We ran HSE06 on an undercoordinated Si site (three C neighbors, one dangling bond) to which F has been added near the boundary between SiO2 and 4H-SiC(1-100) (0.3 Å deep in the 4H-SiC, measured from interface 1) (remark: one site in one model; the site was built around H, so may be tight; a lower structure may be missing; not checked against measurements) and found that its binding energy (positive if bound) relative to interstitial F 5.1 Å into the 4H-SiC (Fermi level at the VBM of 4H-SiC) is 4.74 eV, its binding energy (positive if bound) relative to interstitial F 5.1 Å into the 4H-SiC (Fermi level at mid-gap of 4H-SiC) is 6.68 eV and its binding energy (positive if bound) relative to interstitial F 5.1 Å into the 4H-SiC (Fermi level at the CBM of 4H-SiC) is 4.94 eV.
We ran HISS on nitrogen substituting for oxygen in amorphous indium gallium zinc oxide (In:Ga:Zn = 1:1:2) (O site, original bond lengths In–O 2.04 Å, Zn–O 2.07 Å, Zn–O 2.10 Å, In–O 2.17 Å) (remark: a learned potential made the glass; not checked against measurements, and a related check on crystals missed; a single hole may be bound too weakly; one site in one model) and found that its effective Hubbard correlation energy U of the defect is -0.03 eV.
When a Ga atom (with a share of the trapped electrons; neighbours O at 1.86, 1.89 and 1.90 Å; nearest metal In at 2.69 Å; 1.5 Å from the defect) at an O vacancy (charge 0; the missing O was bonded to 1 In, 1 Ga and 1 Zn; nearest metals Ga at 1.5 Å, In at 1.7 Å, Zn at 2.3 Å, In at 3.2 Å and Zn at 3.4 Å) in amorphous oxide with a metal composition of In:Ga:Zn = 4:2:3 is calculated with r2SCAN (remark: not checked against measurements; a learned potential made the glass; with the core hole its sign may differ), the initial-state Ga 1s core-level binding energy shift relative to the Ga average in the defect-free film is 0.45 eV and the ΔEB(Ga 1s, initial state) with respect to the same site in the defect-free cell is 0.38 eV.
We ran r2SCAN on an extra Sc atom in amorphous Al2O3 (charge +3, Fermi level at mid-gap, mean over cells' lowest sites) (remark: not checked against measurements; a learned potential made the glass) and found that its dissolution energy relative to bulk Sc is -3.34 eV and its solution energy relative to a free Sc atom is -7.35 eV.
When gaseous Ni(PF3)2⁻ (doublet, anion of: bis(trifluorophosphine)nickel) is calculated with ωB97X-D3(BJ), the Ni partial atomic charge (Hirshfeld) is -0.43 e, the Hirshfeld charge on each trifluorophosphine ligand is -0.29 e, the Hirshfeld spin population on the Ni atom is 0.61 and the Hirshfeld spin population on each trifluorophosphine ligand is 0.19.
We ran LAK + Boltzmann transport with a constant mean free path on CsCl-type ScCu (relaxed using the r2SCAN functional) (remark: the same calculation in r2SCAN missed its lab check) and found that its Hall carrier density at 295 K from the absolute value of the average Hall coefficient is 16.3 ×10²² cm⁻³ and its ratio of Hall mobility to mean free path (in nm) at 295 K is 0.432 cm²/(V s).
We ran r2SCAN + T-matrix and Boltzmann transport on Mg on Zn's site in zinc-blende ZnSe (F-43m) (neutral, 1e20 defects/cm³) (remark: this method missed its lab check) and found that its average defect scattering rate of 0.5 THz phonons from the force-constant difference alone is 0.0068 ns⁻¹, its average defect scattering rate of 1 THz phonons from the force-constant difference alone is 0.18 ns⁻¹, its average defect scattering rate of 1.5 THz phonons from the force-constant difference alone is 2.7 ns⁻¹, its average defect scattering rate of 2 THz phonons from the force-constant difference alone is 12 ns⁻¹ and its average defect scattering rate of 3 THz phonons from the force-constant difference alone is 3.3 ns⁻¹.
We ran r2SCAN+rVV10 on the band of the C-C stretch of CH3 bonded to C (mixed with the wag of CH2 bonded to C and Si; one mode per cell) at the reacting site after the step Si-H* + Si(nPr)Cl3 → Si-Si(nPr)Cl2* + HCl on Si(100)-(2×1), with one H on each dimer atom (1.2 nm² cell) (remark: not checked against measurements; this method's intensities are noisy on Si and Ge, and weak ones by twofold or more; the product may have lower forms) and found that its out-of-plane IR intensity per cell is 0.4 km/mol.
We ran PBE0-D3(BJ) on the gas-phase reaction Mo((CH3)3CN)2(N(CH3)2)2 → Mo((CH3)3CN)2(CH3NCH2) + HN(CH3)2 and found that its abs(ν_imag) at the TS is 1533 cm^-1, its C-H bond length in the transition state (breaking bond) is 1.462 Å, its Mo-N bond length in the transition state (breaking bond) is 2.126 Å and its d(N–H) at the transition state for the incipient bond is 1.342 Å.
When an In atom (bonded to 6 O; to 5 O without the defect; 2.86 Å from the defect) at interstitial H (charge -1; as a hydroxyl; nearest metals Ga at 2.7 Å, In at 2.7 Å, In at 2.8 Å, In at 2.9 Å and In at 3.1 Å) in amorphous oxide with a metal composition of In:Ga:Zn = 2:2:1 is calculated with r2SCAN (remark: not checked against measurements; a learned potential made the glass; metals trap two of the electrons, and in HSE06 such forms are almost never as stable as charge +1; without the cell's charged background, about 0.2 eV higher per unit of positive charge; with the core hole its sign may differ), the initial-state In 1s core-level binding energy shift relative to the In average in the defect-free film is 0.02 eV and the ΔEB(In 1s, initial state) with respect to the same site in the defect-free cell is 0.06 eV.
When an S atom (in OS; bonded to O, and to 2 Ru of the surface) of reacted SOCl2 (split into OS (on Ru) and 2 × Cl (on Ru)) on clean (0001) surface of ruthenium (surface concentration Γ = 0.99 nm⁻²) is calculated with r2SCAN ΔSCF on r2SCAN+rVV10 geometries (remark: other products may be lower), the binding energy of the S 2p3/2 photoemission line (zero at the Fermi level, calibrated using one measured line) is 162.78 eV.
When Pt on Ga's site in InGaZnO4 (P2/m) (with its cations ordered, net spin 1 μB at charge 0 and 0 μB at charge -1) is calculated with DD-r2SCAN + one-dimensional multiphonon theory with HSE06 coupling (remark: such values missed their lab check badly, and real capture can be far faster), the electron capture cross section by direct multiphonon emission at 300 K for the defect in charge state 0 is 2.1e-14 cm².
We ran transition-state theory on PBE0-D3(BJ) on the gas-phase reaction TiCp(OtBu)3 → TiCp(OH)(OtBu)2 + Me2C=CH2 (remark: not checked against measurements) and found that its log10(k∞/s⁻¹) at 200 °C is -11.5, its log10(k∞/s⁻¹) at 300 °C is -7.0 and its log10(k∞/s⁻¹) at 400 °C is -3.9.
When the gas-phase dissociation Sb(vinyl)Cl2⁻ → Sb(vinyl)Cl⁻ + Cl is calculated with ωB97M-V//ωB97X-D3(BJ) (remark: not checked against measurements), the energy change on dissociation at 0 K is 3.50 eV.
We ran HSE06 on r2SCAN geometries on InGaZnO4:Lu (R3m, 25% substitution on the Zn site, [Lu] = 3.1×10²¹ cm⁻³) (periodically doped crystal, Ga and Zn segregated by layer, neutral dopants, cell held at the pristine r2SCAN size and shape, no spin-orbit interaction) (remark: not checked against measurements) and found that its rms electron–defect scattering matrix element of the dopant multiplied by supercell volume Ω, for q = 1.12 Å⁻¹ at 2.69 eV from the conduction band edge is 24 eV Å³.
We ran harmonic transition-state theory on r2SCAN+rVV10//rev-vdW-DF2 on dissociation of adsorbed SiClI into SiI* and Cl* on Si-terminated C54 TiSi2(111) (remark: the same calculation in rev-vdW-DF2 missed its lab check on barriers; no saddle was found on the path) and found that its log10 of the forward rate constant in s⁻¹ at 200 °C is 6.6, its log10 of the forward rate constant in s⁻¹ at 300 °C is 7.8, its log10 of the forward rate constant in s⁻¹ at 400 °C is 8.7 and its log10 of the backward rate constant in site⁻¹ s⁻¹ at 300 °C and unit coverages is 9.0.